[r²SCAN] AlSb, La_Al center, neutral charge state, relaxed off-site La, interstitial-vacancy-like configuration (remark: rough, as an atom is too loosely held to be harmonic): spring constant for stretching between lanthanum and each of the 3 closest antimony atoms adjacent to it or to its initial position = 6.0 eV/Å², La–Sb stretching force constant for the 4th nearest Sb among the neighbors of La and of its initial site = 1.4 eV/Å²